Computed values

compound  space group  system  method  energy relative to the unstrained cell [meV/atom]  shear stress [GPa]
tetragonal BaO6SrZr2  P4/mmm  +6.75% shear strain between [100] and [001]  rigid-ion Morse (force field)  15.79  5.178